formula; space group; case; functional; calculated VBM–CBM gap [eV]; observed
tetragonal Al2Mo; P4/mmm; biaxially strained by +0.75% in the (001) plane; PBE; 0.0; unstrained Al2Mo (phase not stated): band gap = 0 eV (metallic, no gap)
trigonal ordered Sn0.2Si0.8C; P3m1; P = 1.5 GPa; HSE06@PBE; 1.5; -